Calculated properties

We ran B3LYP-D3(BJ) saddle energies with OrbMol vibrations in Eyring rates on HF in the presence of trifluoroacetic acid (TFA) at 260 °C and 3000 Pa (remark: the pressure is the additive's, beside 1,000 Pa of HF) and found that its relative contribution of the additive-assisted pathway to the total nitride etch rate is 0.89, its log10 nitride ER (nm/min) is -1.85 and its log10 of the nitride selectivity is 3.63.

When Ag5 Al5 Ba1 K1 in Amm2 is calculated with r2SCAN, the average volume per atom is 22.1 Å^3/atom.